Calculated properties

We ran PBEsol on rhombohedral Lu2CS in R-3m and found that its heat of formation is -1.38 eV/atom. We ran MS-PBEl on tetragonal AgGaTe2 in I-42d and found that its mh* (harmonic average over directions) is 0.119 mₑ. We ran PBEsol on tetragonal NbMo8 in I4/mmm ((001) biaxial strain, ε = -1%) and found that its atomic volume is 15.3 Å³ per atom. We ran PBEsol on tetragonal Ca2IrNi3P4 in P-4m2 (at a pressure of 4 GPa) and found that its N(E) within ~0.2 eV of EF is 0.534 states/eV per atom. We ran TM on trigonal ordered Sc0.5Ga2.5BN4 in P3m1 (remark: doubtful: the cell isn't fully relaxed) and found that its electron band mass is 0.90 mₑ. We ran HLE17 on SiCl3 in R-3 (-0.8% biaxial strain in the (0001) plane) (remark: doubtful) and found that its mh* (harmonic average over directions) is 3.320 mₑ. We ran LDA on rhombohedral MnPt2Al4 in R-3m and found that its N(E) within ~0.2 eV of EF is 0.682 states/eV per atom, its spin polarisation near the Fermi level is -72.33 % and its largest atomic spin magnetic moment is 1.729 Bohr magnetons. We ran HSE06 on tetragonal HfNi8 in I4/mmm and found that its N(E) within ~0.2 eV of EF is 0.299 states/eV per atom, its spin polarisation near the Fermi level is -38.42 % and its largest atomic spin magnetic moment is 0.687 Bohr magnetons.